Simulation summary

Task: estimate the rev-vdW-DF2 result for Ge2As2Te5 (P-3m1, No. 164) (+3% [11-20] uniaxial strain).
Answer: V/N 27.9 Å³/atom

Task: estimate the MACE-MPA-0 (machine-learned potential) result for Fe7Co (Cmmm, No. 65).
Answer: V/N 11.8 Å³/atom

Task: estimate the PET-OMat-S (machine-learned potential) result for Ta2NbAsO10 (Pm, No. 6).
Answer: V/N 13.7 Å³/atom

Q: What does DFT (PBE) give for GeSi11 (P3m1)?
A: The V/N is 20.7 Å³/atom.

Q: What does DFT (PBEsol) give for ordered Tl3Si0.5Ge0.5F7 (Cmmm, No. 65) ((100) biaxial strain, ε = +1.2%)?
A: The V/N is 16.9 Å³/atom.

Q: What does PET-OMat-S (machine-learned potential) give for Ag3NbS2Te2 (Cmm2, No. 35)?
A: The V/N is 28.0 Å³/atom.

Task: estimate the MACE-MPA-0+D3(BJ) (machine-learned potential) result for TiSn3S3Se5 (P3m1, No. 156).
Answer: V/N 23.4 Å³/atom

Q: What does DFT (PBEsol) give for VRuNb2O8 (Immm) (+1% biaxial strain in the (001) plane) (remark: doubtful)?
A: The V/N is 11.1 Å³/atom.